First-principles data

| compound | space group | system | theory | result |
|---|---|---|---|---|
| CsKTe | F-43m | - | MACE-MPA-0+D3(BJ) (machine-learned potential) | formation energy -1.00 eV per atom |
| rhombohedral BiAlO3 | - | +2.25% shear deformation between [1-100] and [11-20] | DD-RSH-CAM | calculated band gap 4.59 eV |